First-principles data

formula, space group, method, remark, result
SrIn, "Fdd2, #43", r2SCAN, "only rough, in a semimetal", intermediate principal plasma energy normalized to the largest 0.79
BaAg6Mg2Ge4O12, C2/m, r2SCAN, -, volume 13.3 Å³ per atom